Within r²SCAN, orthorhombic HfZrAs2S2 (Imm2, no. 44) is found to have a formation energy from the elements of -1.4 eV atom⁻¹.
Within HLE16, spinel magnesium orthogermanate is found to have a theoretical energy band gap of 4.2 eV. When Mg2GeO4 (spinel, Fd-3m) is measured, the optical gap is 5.1 eV (film, spectroscopic ellipsometry).
Within PET-MAD-S 1.6 (machine-learned potential), tetragonal SrAgF4 (I4/mcm, no. 140) is found to have an elastic tensor component C44 of 25.88 GPa, a Poisson's ratio (Hill) of 0.332, a longitudinal sound velocity v_l (polycrystalline) of 4.507 km s⁻¹, a polycrystalline shear wave velocity of 2.260 km s⁻¹ and a Debye temperature Θ_D from the average sound velocity of 303.4 K.
Within r²SCAN, monoclinic Rb4RuO4 (C2/m, no. 12) ([100]–[010] shear strain: +2.25%) (remark: without LO-TO splitting) is found to have an ω_max(Γ) of 691 cm-1.
Gd3ScC (Pm-3m) was studied in PBEsol (remark: without LO-TO splitting), where its ω_max(Γ) equals 247 cm-1.
tetragonal Ca3AlN3 (P4/mmm, no. 123) was studied in WC, where its average volume per atom equals 16 Å^3/atom.
orthorhombic Cu2GeSSe2 (Cmc21, no. 36) (+1.2% (010) biaxial strain) was studied in r²SCAN, where its lowest zone-centre optic mode frequency (negative when imaginary) equals 55.09 cm-1.
Within PBEsol, rhombohedral CdHgZn2Se4 (R3m, no. 160) is found to have a bulk modulus B_0 of 57 GPa.